{"compound": "rhombohedral Mg-In compound Mg2In3", "space_group": "No. 166", "method": "r2SCAN meta-GGA", "unit-cell parameter a [Å]": 3.397, "c lattice constant [Å]": 35.66, "ρ_calc [g/cm3]": 5.495, "average nearest-neighbour interatomic distance [Å]": 3.062, "minimum distance from In to its nearest neighbors [Å]": 3.049, "maximum first-shell bond length around indium [Å]": 3.397}